Calculated properties

When a surface Ir atom (bonded to 9 Ir, and to C of the adsorbate; level with the adsorbate-free surface's top heavy atom; one of 4 alike) beside the adsorbed product of the step CCTBA → CO* + C11H10Co2O5* (CCTBA dissociates at its Co-C bond) on bare Ir(111) slab (areal coverage of 0.98 per square nanometer) is calculated with RPBE ΔSCF on r²SCAN+rVV10 geometries (remark: its lab check passed, but had no case like this; the product may have lower forms), the Ir 4f7/2 core-level binding energy relative to EF (calibrated against one experimental peak) is 60.44 eV and the Ir 4f7/2 chemical shift referenced to the substrate's own Ir 4f7/2 line is -0.37 eV.